DFT results

A molybdenum-for-tantalum substitution (Mo_{Ta}) in θ-TaN (site fraction 1/18) was studied in DFT-r2SCAN, where its density of states within about 0.4 eV of the Fermi level equals 0.078 states/eV per atom.

Within vdW-DF-cx, ZrTe₂ (zirconium telluride) (Cmc2₁) (remark: doubtful) is found to have a density of states within about 0.4 eV of the Fermi level of 0.319 states/eV per atom.

Ti₅Ge₃O (P6₃/mcm) was studied in DFT-HSE06, where its density of states within about 0.4 eV of the Fermi level equals 0.383 states/eV per atom.

A zinc-for-silver substitution (Zn_{Ag}) in Ba₃Pd₇Ag₂ intermetallic (C2/m) (site fraction 1/6) was studied in r2SCAN+SOC, where its density of states within about 0.4 eV of the Fermi level equals 0.265 states/eV per atom.

Within r2SCAN+rVV10, LaAu10Ag2 (P-1) is found to have a density of states within about 0.4 eV of the Fermi level of 0.284 states/eV per atom.

Within r2SCAN+D3(BJ), BaGe2 (P6/mmm) (remark: doubtful) is found to have a density of states within about 0.4 eV of the Fermi level of 0.504 states/eV per atom.

Within DFT-PBEsol, a lead-for-gallium substitution (Pb_{Ga}) in Ta₄GaP (tantalum gallium phosphide) (P4/mcc) (site fraction 1/4) is found to have a density of states within about 0.4 eV of the Fermi level of 0.534 states/eV per atom.

A neutral missing nitrogen atom (v_{N}) in TaMo₂N₃ (tantalum molybdenum nitride) (P3̄1m) (periodic cell with 36 atoms) was studied in TM (remark: doubtful: the average over energy may be far from the value at the Fermi level itself, and can even change the other way), where its density of states within about 0.4 eV of the Fermi level equals 0.410 states/eV per atom.

Zr₃GeS₂Se₆ (P1) was studied in LDA (VWN), where its density of states within about 0.4 eV of the Fermi level equals 0.347 states/eV per atom.

ZrTiGeSi3 (C2221) was studied in AM05, where its density of states within about 0.4 eV of the Fermi level equals 0.382 states/eV per atom.

Within DFT-PBEsol, a neutral H interstitial in Ba2Ru3O10 (P-1) (30-atom cell) is found to have a density of states within about 0.4 eV of the Fermi level of 0.537 states/eV per atom.

Sr₂Au₃Zn₄Al intermetallic (C222) was studied in N12, where its density of states within about 0.4 eV of the Fermi level equals 0.435 states/eV per atom.